Computed values

crystal & system & method & remark & result \\
\hline
AlN (10-10) facet with one Al–NH$_{2}$ bond per top Al and one N–H bond per top N & reaction N-H* + SiH2(NEt2)2 → N-SiH2(NEt2)* + HNEt2 (first ligand exchange), simulation cell of area 0.93 nm² & rev-vdW-DF2//r2SCAN+rVV10 & not checked against measurements & pre-reaction adsorption energy (negative = energetically favorable) -0.68 eV; energy of reaction ΔE$_{r}$ (reactants and products both separated) -0.19 eV; overall reaction energy at the most favourable site found (isolated reactants → isolated products) -0.40 eV; energy change on going from infinitely separated reactants to surface-bound products, before any desorb -0.67 eV; energy change on desorption of the product molecule (adsorbed → gas) 0.48 eV \\
Si(100)-(2×1) slab fully F-capped at the dimers, one F per dimer atom & etch step (*Si)2(*SiF)GeF + HF(g) → (*Si)2GeF2 + *SiHF (HF breaking the Ge-Si dimer bond; Ge in place of the reacting Si atom), cell area 1.18 nm² & r2SCAN+rVV10 & not checked against measurements & adsorption energy of the reactant in the initial state, negative when bound -0.58 eV \\
Ge(111), with one H on each top Ge atom & etch step (*Ge)3GeBr + H2O(g) → (*Ge)2GeBr(OH) + *GeH (H2O breaking the Ge-Ge back bond), 1.25 nm² cell & ωB97M-V//r2SCAN+rVV10 & not checked against measurements & adsorption energy of the reactant in the initial state, negative when bound -0.20 eV; reaction energy from the separated reactants to the product 0.90 eV \\
clean GaP(110) slab & reaction Te(C2H5)2(g) → TeC2H5* + C2H5* (dissociative adsorption; TeC2H5 goes to the Ga atom and C2H5 to the P atom) at two bonded surface atoms (bare Ga and bare P), simulation cell of area 1.25 nm² & HSE06-D3(BJ)//r2SCAN+rVV10 & not checked against measurements & pre-reaction adsorption energy (negative = energetically favorable) -1.72 eV; reaction energy relative to the separated reactants -2.22 eV \\
α-cristobalite SiO2(101) with 4.9 single silanols per nm² & reaction O-H* + Ta(NtBu)(NMe2)3 → O-Ta(NtBu)(NMe2)2* + HNMe2 (first ligand exchange), 1.63 nm² cell & HSE06-D3(BJ)//r2SCAN+rVV10 & not checked against measurements & pre-reaction adsorption energy (negative = energetically favorable) -1.23 eV; energy of reaction ΔE$_{r}$ (reactants and products both separated) -1.55 eV; overall reaction energy at the most favourable site found (isolated reactants → isolated products) -1.80 eV; energy change on going from infinitely separated reactants to surface-bound products, before any desorb -2.41 eV; energy change on desorption of the product molecule (adsorbed → gas) 0.86 eV \\
otherwise clean InAs(001)-β2(2×4) surface & reaction AsH2C(CH3)3(g) + Cl* → AsHC(CH3)3* + HCl(g) (exchange with a surface group; the molecule's H atom bonds to the surface group's Cl atom, and the rest of the molecule stays on the surface) at a surface In atom at the trench's edge, next to an H-covered As atom, in-plane cell area 2.96 nm² & r2SCAN+rVV10 & not checked against measurements & ΔE$_{ads}$ before reaction (negative if bound) -1.05 eV; E$_{rxn}$ (separated products vs. separated reactants) 0.86 eV; reaction energy excluding product desorption (separated reactants to adsorbed products) 0.25 eV; energy needed to release the adsorbed product into the gas phase 0.60 eV \\
hydroxylated α-Al$_{2}$O$_{3}$(0001) with 15.3 bridging OH/nm² & reaction O-AlMeCl* + O3 → O-AlCl(CH2-OOOH)* (oxidant's insertion; following O-H* + AlMe2Cl → O-AlMeCl* + CH4; the grafted Al is bonded to one O and two OH of the surface), surface supercell of 1.37 nm² & RPBE//r2SCAN+rVV10 & not checked against measurements & ΔE$_{ads}$ before reaction (negative if bound) 0.11 eV; reaction energy relative to the separated reactants -1.35 eV \\
β-Si$_{3}$N$_{4}$(0001) (F: 6.0 nm⁻², NH: 6.0 nm⁻²) & etch step (*N)SiF3 + H(g) → *N• + SiHF3(g) (H• breaking the last Si-N back bond, from the Si side; once the site has reacted with 2 HF), in-plane cell area of 1.50 nm² & RPBE//r2SCAN+rVV10 & not checked against measurements & energy of adsorption before reaction (negative = favourable) 0.08 eV; energy of reaction for infinitely separated reactants and products -0.26 eV; final-state energy relative to the separated reactants (products still adsorbed) -0.20 eV; energy required to desorb the volatile reaction product -0.06 eV \\